First-principles data

r2SCAN+rVV10 predicts that the reaction Mg-O + NH3 → Mg-NH2 + H-O of one molecule with one Mg-O bond in a-MgSiO3 (for one 1.91 Å bond chosen for a low-energy transition state, attacked Mg bonded to 5 O, leaving O bonded to 1 Si and 2 Mg at 88° and 170° to that bond) (remark: this method missed its lab check on reaction energies; a learned potential made the glass; other bonds change too; the search is unsure in glasses with a metal; the attacked bond doesn't fully break) has a ΔG_rxn (25 °C, each gas at 1 bar) of 0.23 eV, a ΔG_rxn (400 °C, each gas at 1 bar) of 0.87 eV and a ΔG_rxn (900 °C, each gas at 1 bar) of 1.66 eV.
PBE0-D3(BJ)/SMD//B3LYP-D4 predicts that the aqueous cleavage of the Si-Si bond of SiF2-Si on an edge of a ten-atom cage cut from silicon and capped with H, as on a (100) face (a cluster model of silicon) by HF with H3O⁺ (3 further explicit waters, etchant at 1 mol/L, its parts already together, associative path) (remark: this method missed its lab check; no saddle was found, so a constrained structure stands in for it) has a free energy of the second transition state (Si–Si bond breaking) with respect to the isolated reactants at 25 °C of 105.2 kJ/mol.
rev-vdW-DF2 predicts that a 5-layer stack of InSe in AbbA BccB CaaC AbbA CaaC stacking (stacking listed bottom to top, anions in uppercase) (remark: not checked against measurements; sensitive to the choice of valence shells) has a binding energy per pair of adjacent layers of 15.87 meV/Å^2.
DLPNO-CCSD(T)/CBS//B3LYP-D4 plus ωB97M-V/SMD solvation gives the aqueous cleavage of the Ge-Si bond of GeH2(SiH3)-SiH3 (a cluster model of SiGe) by F⁻ (2 further explicit waters, etchant at 1 mol/L, direct path with no adduct) (remark: this method missed its lab check; ωB97M-V's barriers for Ge and SiGe are far above those from measured etch rates) a Gibbs energy of activation at 25 °C taken as the largest increase from the reactants or any preceding minimum of 172.4 kJ/mol and a common logarithm of the transition-state theory (TST) rate per bond per second in 1 molar etchant at 25 °C of -17.4.
G0W0@ωB97X-D3(BJ)//ωB97X-D3(BJ) gives gaseous GaMe2(nPr) (name: dimethyl(propyl)gallium) (remark: not checked against measurements) an IE of occupied level 14, numbered from the top with degenerate levels merged of 25.2 eV and an IE of occupied level 15, numbered from the top with degenerate levels merged of 25.3 eV.
r2SCAN on r2SCAN+rVV10 geometries gives an O atom (in C12H27HfO3; bonded to C and Hf; one of 3 alike) of reacted Hf(OtBu)4 (split into C12H27HfO3 (on O) and C4H9O (on Mo)) on Mo(110), with half a layer of O in threefold hollows (2×1) (coverage 0.55 per nm²) (remark: other products may be lower) a Bader atomic charge q(O) in the electronic ground state of -1.21 e, a Bader charge on O in the core-hole state, including the charge of the hole of -0.71 e, a Bader electron gain ΔN of the adsorbate in response to core ionization (overestimates the transferred charge) of 0.37 and a range of initial-state O 1s core-level shifts among like atoms (max − min) of 0.19 eV.
RPBE//rev-vdW-DF2 predicts that CH3CHOH adsorbed on the Rh(111) surface precovered with 9.9 × 10^14 F atoms/cm² (surface cell area 1.01 nm²) (remark: the same calculation in rev-vdW-DF2 missed its lab check on clean surfaces; includes a transfer of charge that depends on the cell, and is probably overstated) has an energy of formation from CH4(g), H2O(g) and H2(g) of 0.79 eV.
LDA on r2SCAN+rVV10 geometries predicts that a shorted capacitor of wurtzite Al0.67Sc0.33N (0001) on Pt(111) and under Nb-ended NbN(111) (8 cation planes thick, ordered alloy with zigzag chains of the rarer cation, fcc Pt and rock-salt NbN strained to fit the film, abrupt single-domain model, polarized away from the top interface) (remark: not checked against measurements; the top electrode is strained by up to 5.0%) has a through-thickness electric field in the film (positive along P, negative against it) of 5.1 MV/cm.
HISS predicts that Ge at the Hf position (Ge_Hf) in HfZrO4 (Pc, monoclinic) (total magnetization (μB): 0 for q = 0, 1 for q = -1) (remark: one charge is never the lowest (negative U); such values missed their lab check) has a ΔE_rel at q = 0, initial geometry q = -1 of 2.12 eV.
LAK on r2SCAN geometries gives an O atom (bonded to 3 Ga; 3.46 Å from the defect) at an O vacancy (charge 0; the missing O was bonded to 2 Ga and 1 Zn; nearest metals Zn at 1.3 Å, Ga at 1.6 Å, Ga at 2.8 Å, Ga at 3.2 Å and Ga at 3.5 Å) in amorphous Ga-Zn oxide (Ga:Zn = 2:1) (remark: such values missed their lab check; a learned potential made the glass; includes a lasting rearrangement of the glass) an electric quadrupole coupling constant C_Q of the O-17 nucleus of 5.70 MHz.
transition-state theory with Eckart tunneling on CCSD(T)//ωB97X-D3(BJ) gives the gas-phase ligand-exchange reaction TaH2(CH3)Cl2 + SiH4 → TaH3Cl2 + SiH3CH3 (remark: not checked against measurements; its basis overbinds saddles with such heavy atoms, so the barrier is probably too low) a log₁₀ of the rate coefficient in cm³ molecule⁻¹ s⁻¹ at 100 °C in the high-pressure limit of -26.0, a log₁₀ of the rate coefficient in cm³ molecule⁻¹ s⁻¹ at 200 °C in the high-pressure limit of -23.4, a log₁₀ of the rate coefficient in cm³ molecule⁻¹ s⁻¹ at 300 °C in the high-pressure limit of -21.8 and a log₁₀ of the rate coefficient in cm³ molecule⁻¹ s⁻¹ at 400 °C in the high-pressure limit of -20.6.
r2SCAN ΔSCF predicts that an O atom (neighbours Zn at 1.96 Å (which has 4 O), Zn at 2.04 Å (4 O), Zn at 2.05 Å (4 O), In at 2.14 Å (5 O); 2.43 Å from the defect) at an O vacancy (charge +2; the missing O was bonded to 1 In and 3 Zn; nearest metals Zn at 1.8 Å, Zn at 2.0 Å, Zn at 2.2 Å, In at 2.4 Å and Ga at 3.5 Å) in amorphous InGaZnO_x (In/Ga/Zn molar ratio 1/1/4) (remark: not checked against measurements; a learned potential made the glass; without the cell's charged background, about 0.2 eV higher per unit of positive charge) has an O 1s core-level binding energy shift relative to the O average in the defect-free film of 0.25 eV.
optB88-vdW//rev-vdW-DF2 gives CHCOH adsorbed on Al/Cu-terminated η2-CuAl(001) (axes b < c < a) (remark: the same calculation in rev-vdW-DF2 missed its lab check) a surface binding energy of the adsorbate, Eb (negative if bound) of -2.74 eV and an energy of formation from CH4(g), H2O(g) and H2(g) of 2.69 eV.
r2SCAN+rVV10 predicts that the tetragonal polymorph of HfO2 (P42/nmc) with 12.5% of its cations replaced by La, one cation plane normal to the polar phase's b axis being filled before the adjacent one is started, and 3.12% of its O sites left vacant to balance the charge (Hf28La4O62 periodic cell, no epitaxial constraint, relaxed lattice) (remark: the tetragonal cell is distorted, and is tetragonal only on average) has an effective coordination number of La of 7.8, a mean bond length around La of 2.450 Å, an effective coordination number of Hf of 6.7, a mean bond length around Hf of 2.139 Å, an effective coordination number of O of 3.3 and a mean bond length around O of 2.157 Å.
HSE06 on r2SCAN+rVV10 geometries gives the antipolar Pbca phase of ZrO2 with Ho substituted on 18.8% of the cation sites and 4.69% of the O sites vacant for charge compensation (cell and ions relaxed to zero stress, single Zr26Ho6O61 SQS cell) (remark: not checked against measurements; the antipolar phase is strongly distorted; a more distorted form of the stress-free antipolar phase is lower; 4f levels left out) a computed band gap (counting any defect levels) of 5.0 eV.
HSE06-D3(BJ) on r2SCAN+rVV10 geometries predicts that a bilayer of GaSe-type GaInS2 (S-Ga-In-S from the bottom) on SnSe2 midway between AbC AccA and AbC BaaB stacking (stacking listed bottom to top, anions in uppercase, layers strained to a common in-plane lattice constant) (remark: not checked against measurements; sensitive to the layer spacing, which this method didn't relax) has an energy relative to AbC AccA stacking of 21.38 meV per unit cell.
HSE06 on r2SCAN geometries predicts that an In atom (bonded to 6 O; to 5 O without the defect; 3.88 Å from the defect) at an O vacancy (charge 0; the missing O was bonded to 2 In and 1 Ga; nearest metals In at 1.5 Å, In at 1.8 Å, Ga at 2.2 Å, In at 3.6 Å and Ga at 3.7 Å) in amorphous InGaZnO_x (In/Ga/Zn molar ratio 3/2/1) (remark: such values missed their lab check, which had only other elements; a learned potential made the glass; the structure isn't a minimum in HSE06) has a ¹¹⁵In quadrupole coupling C_Q (eQV_zz/h) of 248 MHz.
DFT-r2SCAN predicts that Sn (I41/amd, tetragonal) (white-tin structure type, loaded in tension along [001], other stresses relaxed) has a lowest vibrational frequency of a small supercell strained 2.5% in tension (rigid translations removed, imaginary shown as negative) of 0.90 THz.
rev-vdW-DF2 gives the band of the scissor of SiH2 bonded to Cl and Ge (one mode per cell) at the reacting site after the step SiH2Cl2(g) → SiH2Cl* + Cl* (at two bonded surface atoms (bare Si and bare Ge)) on Si(110) slab with H atoms on the remaining surface sites (cell area 1.3 nm²) (remark: not checked against measurements; the product may have lower forms) an infrared intensity per cell for polarization perpendicular to the surface of 6.2 km/mol.
DFT-r2SCAN gives a Zn atom (bonded to 4 O; 3.22 Å from the defect) at interstitial H (charge -1; as H on metal; nearest metals Zn at 1.7 Å, In at 2.0 Å, Zn at 2.7 Å, In at 2.8 Å and Zn at 2.9 Å) in amorphous In-Zn mixed oxide with a molar In-to-Zn ratio of 1:2 (remark: not checked against measurements; a learned potential made the glass; usually not the lowest form at this charge; includes a lasting rearrangement of the glass; without the cell's charged background, about 0.2 eV higher per unit of positive charge; with the core hole its sign may differ) an initial-state Zn 1s binding energy relative to the average for zinc in the defect-free film of -0.22 eV and a defect-induced initial-state shift in the Zn 1s binding energy of the same atom of -0.11 eV.
DFT-r2SCAN predicts that Ag on In's site in bixbyite In2O3 (Ia-3) (on the In site with 6 O neighbours at a mean 2.18 Å, net spin 0 μB at charge +2 and 1 μB at charge +1) (remark: the host itself traps this carrier about as well; this method missed its lab check) has a (2+/+) charge transition level above the VBM of 0.07 eV and a (2+/+) charge transition level below the CBM of 1.60 eV.
DFT-r2SCAN predicts that a Zn–B defect pair (Zn_Ga–B_Ga) in wurtzite GaN (lowest formation energy configuration for each q) (remark: not checked against measurements) has a relaxation volume ΔV_rel of the -1 charge state, Fermi energy at the valence band edge of -11.6 Å³, a relaxation volume of the defect with charge -1, electron chemical potential at the CBM of -17.4 Å³, a strain derivative of the defect formation energy, dE_f/dε, for biaxial tension in the (001) plane, q = -1, EF at the VBM of 246 meV/%, a strain derivative of the defect formation energy for uniaxial stress along [100] (tensile strain positive), charge state -1, EF at the VBM, minimum over defect orientations of 70 meV/% and a maximum strain derivative of the defect formation energy over orientations, uniaxial tension along [100], charge state -1, Fermi level at the VBM of 92 meV/%.
rev-vdW-DF2 gives the band of the C-H stretch of CH bonded to two C and Hf (5 modes per cell) at the reacting site after the step O-H* + (O)2Hf(C5H5)(NMe2)* → (O)3Hf(C5H5)* + HNMe2 (earlier: HfCp(NMe2)3 binds at O-H and loses NMe2 as HNMe2, then the grafted group loses NMe2 as HNMe2 to another O-H) on amorphous SiO2 with 4.1 OH per nm² (1.5 nm² cell) (remark: one small patch, and a learned potential made the glass; the product may have lower forms) a bond length averaged over the stretching bonds of 1.089 Å.
harmonic transition-state theory on rev-vdW-DF2 predicts that the reaction AlH(CH3)2* → AlH(CH3)* + CH3* on Al-terminated γ-TiAl(110) precovered with 10.2 CH3 per nm² (surface cell area 1.37 nm²) (remark: this method missed its lab check on clean surfaces' barriers; the layer has a lower arrangement that the search missed; the surface itself rearranges; the layer rearranges into a higher form than its reference, and a lower one may exist; may include a further rebuilding of the surface; may be too fast, as any rise to the separated fragments isn't counted) has a common logarithm of the reaction probability per surface collision from the gas phase at 300 °C, layer blocking not included of -27.9.